First-principles data

According to revTPSS, sulvanite-type Cu3TaS4 has a calculated direct band gap of 2.377 eV.
At the GGA-PBEsol level, Ga2AlB2N5 (Imm2) (strained +1.8% in shear between [010] and [001]) shows a strong optical absorption onset E_onset at 10 μm⁻¹ of 4.454 eV, a reflectance at 589 nm of 17.09 %, an optical constant n at 589 nm of 2.410, a k at 589 nm of 0.000, an optical constant n at 193 nm of 3.052 and a k at 193 nm of 0.800.
At the HSE06 hybrid DFT level, Pb4Cd2TeSSe4 (C2) (biaxial ε_∥ = -1.6%, (100) plane) shows a longest center-to-vertex distance in the Se coordination polyhedron of 3.165 Å.
At the SevenNet-0 (machine-learned potential) level, K2AgCl (Cmcm) (remark: doubtful: it relaxed to a cell whose proportions differ from the given one's by over 8%; without LO-TO splitting) shows a highest Γ-point phonon frequency of 147 cm-1.
At the r2SCAN+D3(BJ) level, C12H12F4CuN2 (P-1) (remark: doubtful: two programs disagree under rVV10) shows a highest spin magnetic moment among all atomic sites of 0.743 μB.
At the r2SCAN meta-GGA level, Mn5Pt4Au (P4/mmm) (remark: not the ground state) shows a ΔE_f of -0.60 eV atom⁻¹.
At the PBEsol+DMFT level, Ba4CuNiF12 (C2/m) shows a calculated band gap of 6.32 eV.
According to r2SCAN meta-GGA, HfFeNi6 (P4/mmm) ([001] axis strained uniaxially by +1%) has a magnetic moment per atom of 0.65 μB per atom.
According to GGA-PBEsol, Zr2CoNiSb2 (P-4m2) has a C33 of 268.1 GPa, a C44 of 66.07 GPa, a VRH Poisson's ratio of 0.275, a longitudinal wave speed c_L in a polycrystal of 5.466 km/s, an aggregate shear-wave velocity V_S of 3.046 km/s and a θ_D from the mean sound velocity of 382.6 K.
According to MACE-MPA-0+D3(BJ) (machine-learned potential), Ga6TeSe2S3 (P3m1) has a ΔE_f of -0.58 eV atom⁻¹.
At the HLE17 level, In2ZrCl6 (R-3) (in the In2ZrBr6 lattice) shows a calculated direct band gap of 2.949 eV.
At the r2SCAN+D3(BJ) level, C14H9I (Pnma) (at 6 GPa) shows an average electron effective mass of 0.71 m₀.